Calculated properties

ScWO4 (space group Cmmm, orthorhombic), (010) face, slab thickness = 10.4 Å | DFT (PBEsol) | E_vac − EF: 4.27 eV
SrLaSi4 (space group I-4m2, tetragonal), (100) face, slab thickness = 4.4 Å | r2SCAN+SOC (remark: doubtful: it includes the strain energy of another functional's geometry) | surface energy: 1.04 J m⁻²
Mn2Fe2Co3 (space group I4/mmm, tetragonal) | MEAM (force field) | G_Hill: 69.42 GPa | VRH Young's modulus: 184.2 GPa | c11: 219.0 GPa | c12: 150.8 GPa | c13: 160.1 GPa | c33: 216.8 GPa
W2TiMoS8 (space group Pmm2, orthorhombic), H_i^{0} defect, 24 atoms per supercell, pure elements as reference | DFT-LDA (remark: doubtful: it includes the strain energy of another functional's geometry) | formation energy: -0.40 eV
Pb6Sn2TeS3Se4 (space group Cm, monoclinic) | r2SCAN meta-GGA | average volume per atom: 28.9 A^3/atom
MgY4Ag5 (space group P4/mmm, tetragonal), Ag_i^{0} defect, 40-atom host supercell | r2SCAN+D3(BJ)-ATM | electronic DOS in a window of about ±0.4 eV centered on the Fermi energy: 0.608 states/eV per atom
MgVO3 (space group Cmcm, orthorhombic), (110) face, slab thickness = 14.0 Å | r2SCAN meta-GGA | net spin moment: 0.20 μB per atom
CaNi4Ge6 (space group I-42m, tetragonal), (001) face, slab thickness = 8.7 Å | DFT (PBEsol) | surface energy: 0.83 J m⁻²